First-principles data

PBE+D3(BJ) gives TaS<sub>2</sub> (R-3m, No. 166) a density of states within about 0.2 eV of the Fermi level of 0.472 states/eV per atom.
r²SCAN+D3(BJ) predicts that a sheet of ZrTiSe3Te (Pm) (5 layers) (remark: doubtful: differences from other cells or methods may come from unequal k-meshes, smearings or other settings) has a density of states within about 0.2 eV of the Fermi level of 0.165 states/eV per atom.
PBE+D2 gives an isolated sheet of 1T-TiSe<sub>2</sub> (P-3m1, No. 164) (3 ML) a density of states within about 0.2 eV of the Fermi level of 0.275 states/eV per atom.
WC gives the B2 NiAl (110) surface (Pm-3m, No. 221) (10.1 Å thick film) a density of states within about 0.2 eV of the Fermi level of 0.486 states/eV per atom.
WC predicts that fcc Ag has a density of states within about 0.2 eV of the Fermi level of 0.263 states/eV per atom and a mean Fermi velocity of 14.17 10⁵ m/s.
PBEsol gives the (110) surface of Ru2PtNi2Al5 (P4/mmm) (6.4 Å film) a density of states within about 0.2 eV of the Fermi level of 0.515 states/eV per atom.
r²SCAN predicts that the delta-TiH<sub>2</sub> (110) surface (14.1 Å thick film) has a density of states within about 0.2 eV of the Fermi level of 0.508 states/eV per atom.
PBEsol predicts that a (010) slab of TiPtSi<sub>2</sub> (~11 Å thick, indexed on the ordered crystal's axes) has a density of states within about 0.2 eV of the Fermi level of 0.756 states/eV per atom.